Calculated properties

Compound  Functional  Remark  Electronic dielectric constant  ε_s
a-Hf0.77Si0.23O1.24N0.507  r²SCAN+rVV10  a learned potential made the glass  4.74  19.1
a-(HfO2)0.726(Al2O3)0.274  r²SCAN+rVV10  a learned potential made the glass  3.85  16.8
amorphous In70Ga30 oxide  r²SCAN+rVV10  a learned potential made the glass  4.22  14.5
a-(ZrO2)0.659(Y2O3)0.117(TiO2)0.223  r²SCAN+rVV10  a learned potential made the glass  4.75  25.1
a-Ge30Sb21Se26S23  r²SCAN+rVV10  a learned potential made the glass  11.7  24.8
a-Si42Se58  r²SCAN+rVV10  a learned potential made the glass  5.13  6.56
amorphous Hf50W27La23 oxide  r²SCAN+rVV10  a learned potential made the glass  4.17  20.4
amorphous Al80Mg20 oxynitride with 9% N  r²SCAN+rVV10  a learned potential made the glass  2.90  8.90
a-(SnO2)0.83(Ga2O3)0.123(In2O3)0.047  r²SCAN+rVV10  a learned potential made the glass  4.23  14.4
a-Si0.59Mg0.28Zr0.08Y0.05O1.34N0.237  r²SCAN+rVV10  a learned potential made the glass  2.94  8.65
a-B0.56La0.37Si0.07O0.934N0.4  r²SCAN+rVV10  a learned potential made the glass  3.71  15.1
a-(TiO2)0.953(Al2O3)0.047  r²SCAN+rVV10  a learned potential made the glass  5.54  30.6
amorphous Ta70Hf22Nb8 oxide  r²SCAN+rVV10  a learned potential made the glass  4.26  18.8
amorphous Ta54Hf25Zr21 oxide  r²SCAN+rVV10  a learned potential made the glass  4.34  21.0
amorphous 65SiO2-5B2O3-17.6K2O-7.5CaO-4.9MgO (mol%)  r²SCAN+rVV10  a learned potential made the glass  2.26  6.55
a-Al0.5Y0.5O0.93N0.38  r²SCAN+rVV10  a learned potential made the glass  3.94  14.3
a-(TiO2)0.675(Nb2O5)0.25(HfO2)0.075  r²SCAN+rVV10  a learned potential made the glass  5.23  28.5
a-(Bi2O3)0.63(Nb2O5)0.25(Al2O3)0.12  r²SCAN+rVV10  a learned potential made the glass  4.75  28.6
a-Ge41Sb7Se28S24  r²SCAN+rVV10  a learned potential made the glass  10.2  23.5
amorphous Zr51Si35Hf14 oxide  r²SCAN+rVV10  a learned potential made the glass  3.67  15.2
a-(In2O3)0.273(Al2O3)0.165(SiO2)0.288(SnO2)0.273  r²SCAN+rVV10  a learned potential made the glass  3.53  12.7
a-(Al2O3)0.408(ZrO2)0.493(HfO2)0.099  r²SCAN+rVV10  a learned potential made the glass  3.72  15.2
a-(HfO2)0.936(La2O3)0.064  r²SCAN+rVV10  a learned potential made the glass  4.34  20.7
amorphous Ge21Si18S61  r²SCAN+rVV10  a learned potential made the glass  5.16  8.52